First-principles data

FeNi4 in I4/m
functional: HISS
remark: doubtful: it relaxed to a cell whose proportions differ from the given one's by over 8%
volume: 12 Å³ per atom